Crystal & Space group & System & Method & Remark & Result \\
\hline
T-phase (P42/nmc) ZrO₂ (110) film with 6 layers of metal ions and vacuum on both sides & - & reference cell for hkl: 3.6 × 3.6 × 5.2 Å, adsorbate loading per face: 2 H₂O per 26 Å² & LDA on r2SCAN+rVV10 geometries & not checked against measurements & energy relative to the bulk monoclinic (P21/c) phase and free H2O at 0 K -118.2 meV per cation; energy of the crystal that it was cut from relative to the bulk monoclinic (P21/c) phase 54.7 meV per cation \\
dissociation of adsorbed CHNH into adsorbed CNH and H on Ni(111) & - & - & optB88-vdW//rev-vdW-DF2 & the same calculation in rev-vdW-DF2 missed its lab check & activation barrier from the adsorbed reactant 0.82 eV \\
gaseous CF3 & - & name: trifluoromethyl radical & r2SCAN-D4//ωB97X-D3(BJ) & this method's mean absolute error is over its lab check's limit & adiabatic electron affinity 1.51 eV \\
amorphous 5:1:6 indium-gallium-zinc oxide & - & Zn atom (bonded to 4 O; 3.95 Å from the defect) at an O vacancy (charge 0; the missing O was bonded to 2 In, 1 Ga and 1 Zn; nearest metals Ga at 1.6 Å, In at 1.8 Å, Zn at 2.3 Å, In at 2.7 Å and In at 3.5 Å) & LAK on r2SCAN geometries & such values missed their lab check; a learned potential made the glass & quadrupole coupling C_Q of ⁶⁷Zn -21.0 MHz \\
Mo(110) (clean surface) & - & reaction MoCl5 → MoCl4* + Cl* at a full inhibitor layer of butanal (bound by butanal → C4H7O* + ½ H2; 5.9 per nm²), in-plane cell area 1.54 nm² & optB88-vdW//r2SCAN+rVV10 & not checked against measurements; the inhibitors move aside, over an unknown barrier; the top may be a constrained point on the way into the layer & transition-state energy (relative to the separated reactants) -0.57 eV \\
gas-phase electron–Ga(O)H collision process yielding the GaH⁺ fragment ion, a neutral O atom and 2 free electrons & - & - & r2SCAN-D4//ωB97X-D3(BJ) & not checked against measurements & thermochemical threshold energy at 0 K 12.90 eV \\
the gas-phase ion-pair formation e⁻ + InCl2(NC4H8) → InCl(NC4H8)⁺ (as loosely held pieces) + Cl⁻ + e⁻ & - & ligand: pyrrolidino & PBE0-D3(BJ)//ωB97X-D3(BJ) & not checked against measurements & thermochemical threshold energy at 0 K 5.00 eV \\
restructured fluorinated (1̄11)-oriented monoclinic HfO₂ surface with F, after exchanging 1.5 × 10¹⁴ O atoms/cm² for 2 F apiece & - & reaction O(surface) + 2 HF(g) → 2 F(surface) + H2O(g), 1.31 nm² slab cell & RPBE//r2SCAN+rVV10 & not checked against measurements; a rebuilt layer, which a real surface needn't reach & mean reaction energy (from zero up to this coverage) -1.21 eV; mean reaction energy (from 0.8 per nm² up to this coverage) -1.34 eV \\
gas-phase reaction Sc(nPr)Cl2 → ScCl2 + nPr & - & - & a collision-limit estimate on CCSD(T)//PBE0-D3(BJ) & not checked against measurements & log10 of an upper bound on the high-pressure rate constant in s⁻¹ (200 °C) -13.5; log10 of an upper bound on the high-pressure rate constant in s⁻¹ (300 °C) -7.7; log10 of an upper bound on the high-pressure rate constant in s⁻¹ (400 °C) -3.7 \\
isolated Ar⁰–Cs⁰ atom pair & - & head-on impact, CM-frame energies, lowest electronic state obtained & scalar-relativistic MP2 & not checked against measurements & distance of closest approach (at 1000 eV) 0.602 Å; distance of closest approach (at 3000 eV) 0.4082 Å \\
a-SiO₂ (4.1 OH/nm²) & - & reaction [C4H9O3P]H* + Hf(NEtMe)4 → [C4H9O3P]Hf(NEtMe)3* + HNEtMe (Hf(NEtMe)4 = tetrakis(ethylmethylamido)hafnium) at a full inhibitor layer of butylphosphonic acid (bound by BuPO3H2 + OH* → PC4H10O3* + H2O; 3.4 per nm²), less one molecule per cell,, A = 1.45 nm², P = 10 Pa & transition-state theory on r2SCAN+rVV10 & not checked against measurements; an upper limit; one patch of a glass that a learned potential made; the slab has a lower form; with estimated vibrations & log10 of the reaction probability per collision (250 °C) 0.0 \\
gas-phase dissociative electron attachment e⁻ + Htfac → CH3C(O)CHCCF3 + OH⁻ & - & parent molecule: trifluoroacetylacetone (enol) & PBE0-D3(BJ)//ωB97X-D3(BJ) & not checked against measurements & thermochemical threshold energy at 0 K 3.55 eV \\
GaSb & F4̄3m & substitutional Zr on the Ga site at the (111) intrinsic stacking fault, in the q = +1 charge state & r²SCAN & - & Bader charge of Zr (on the site nearest the fault plane) 1.55 e; distance from Zr to its nearest atom (on the site nearest the fault plane) 2.81 Å; Bader charge of Zr (far from the fault) 1.55 e; distance from Zr to its nearest atom (far from the fault) 2.807 Å \\
isolated F⁰–Cd⁰ atom pair & - & most stable electronic state found, E = 0 for the dissociated atoms & scalar-relativistic CCSD(T) & not checked against measurements & interaction energy (0.2 Å apart) 8077.2 eV; interaction energy (0.25 Å apart) 4979.1 eV; interaction energy (0.3 Å apart) 3254.2 eV; interaction energy (0.35 Å apart) 2246.7 eV; interaction energy (0.4 Å apart) 1616.8 eV; interaction energy (0.45 Å apart) 1181.9 eV \\
amorphous 3:1:2 indium-gallium-zinc oxide & - & O atom (bonded to 3 In and 1 Zn; 3.88 Å from the defect) at interstitial H (charge -1; as a hydroxyl; nearest metals Zn at 2.3 Å, In at 2.4 Å, In at 2.7 Å, In at 2.8 Å and In at 3.0 Å) & r²SCAN & such values missed their lab check; a learned potential made the glass; metals trap two of the electrons, and in HSE06 such forms are almost never as stable as charge +1; includes a lasting rearrangement of the glass & quadrupole coupling C_Q of ¹⁷O -2.09 MHz; field-gradient asymmetry η 0.28 \\
aqueous cleavage of the Ti-N bond of Ti(OOH)(OH)2-NHTi(OH)3 (a cluster model of titanium nitride in peroxide) by H3PO4 & - & microsolvated by 3 extra waters, 1 mol/L etchant, metal binds the entering ligand first & PBE0-D3(BJ)/SMD//B3LYP-D4 & this method missed its lab check; the change with temperature is unreliable; the metal has fewer neighbors than in many solids, so may react far more easily than its film; the metal may hold too few waters; ωB97M-V's barriers on metals are below measured ones; forms with a further bridge, which can be much lower, were left out & log10 of the Eyring rate per bond in s⁻¹ (80 °C, 1 mol/L of etchant) 6.6; log10 of the Eyring rate per bond in s⁻¹ (160 °C, 1 mol/L of etchant) 6.1 \\
dissociative electron ionisation of an isolated CF₃OCF=CF₂ molecule into F⁺, neutral CF₂OCFCF₂ and 2 outgoing electrons & - & parent molecule: perfluoro(methyl vinyl ether) & CCSD(T)//ωB97X-D3(BJ) & - & thermochemical threshold energy at 0 K 22.79 eV \\
isolated Xe⁰–La⁰ atom pair & - & lowest-lying state found, classical elastic scattering, repulsive part of the interaction, vs. relative kinetic energy & scalar-relativistic ωB97M-V & not checked against measurements & momentum-transfer cross section (at 100 eV) 6.92 Å²; momentum-transfer cross section (at 300 eV) 4.13 Å²; momentum-transfer cross section (at 1000 eV) 2.19 Å²; momentum-transfer cross section (at 3000 eV) 1.15 Å² \\
Gd,F-codoped polar orthorhombic Hf₀.₅Zr₀.₅O₂ (Pca2₁) with Gd on 3.12% of cation sites and F on 1.56% of anion sites & - & zero external stress, one Zr₁₆Hf₁₅GdO₆₃F SQS supercell, one domain, index 1 for the long axis and 3 for the polar axis, pointing along P relative to fluorite & HSE06 & not checked against measurements & elastic constant C11 357 GPa; elastic constant C22 406 GPa; elastic constant C33 398 GPa; elastic constant C23 131 GPa; elastic constant C13 103 GPa; elastic constant C12 138 GPa \\
an isolated pair of neutral F and Kr atoms & - & lowest electronic state found, relative to the separate atoms & scalar-relativistic CCSD(T) & not checked against measurements & interaction energy (1.6 Å apart) 3.453 eV; interaction energy (1.8 Å apart) 1.377 eV; interaction energy (2 Å apart) 0.538 eV; interaction energy (2.2 Å apart) 0.213 eV; interaction energy (2.4 Å apart) 0.081 eV \\
reaction Ni(iPr-amd)2* → Ni(CH3CH(CH3)NC(CH2)NCH(CH3)CH3)(iPr-amd)* + H* on Ni/Si-terminated NiSi(111) precovered with 2.6 Si per nm² & - & 1.54 nm² cell, iPr-amd: N,N'-diisopropylacetamidinate & RPBE//rev-vdW-DF2 & the clean surface was searched harder than the layer; it binds differently on the clean surface & energy of the transition state less that on the clean surface, both relative to the gas 0.93 eV \\
interstitial Cl in amorphous In-Ga-Zn oxide (In:Ga:Zn = 3:1:1) & - & charge -1, as a chloride ion, with Cl bonded to In at 2.67 Å, In at 2.85 Å, In at 2.90 Å & r²SCAN & a learned potential made the glass & highest harmonic wavenumber of the defect's atoms, with the host held 220 cm-1; Bader charge of that Cl -0.69 e \\
sapphire (Al₂O₃) & - & N_O center & HSE06 & not checked against measurements & emission width at 300 K (electron capture at charge 0) 0.89 eV \\
a regular Zn-O bond near the interface of amorphous SiO2 on amorphous InGaZnO4 & - & 0.6 Å into the amorphous SiO2 from interface 1, total charge 0, reaction: Zn-O + H2 → Zn-H + H-O & HISS + transition-state theory with a kT/h prefactor & one path at one site in one model; the bonds that change differ from those named; not checked against measurements & log10 of the zero-point-corrected forward rate per second (at 125 °C) -20.5; log10 of the zero-point-corrected forward rate per second (at 400 °C) -6.6; log10 of the zero-point-corrected reverse rate per second (at 125 °C) 7.8; log10 of the zero-point-corrected reverse rate per second (at 400 °C) 10.1 \\